Calculated properties

Within r2SCAN+rVV10 shifted to the HSE06 gap, K3NpPu3Te8 (space group R-3m) is found to have a calculated onset above band gap of 0.48 eV, an onset of direct absorption at 10 per μm of 2.29 eV, a direct absorption at 589 nm of 1.4 per μm and an efficiency of an ideal solar cell 0.5 μm thick by direct absorption of 17.5 %. Zr6Zn5Al (space group Immm) was studied in r²SCAN, where its mean Bader charge (Zr) equals 1.04 e, its mean Bader charge (Zn) equals -1.04 e and its mean Bader charge (Al) equals -1.05 e.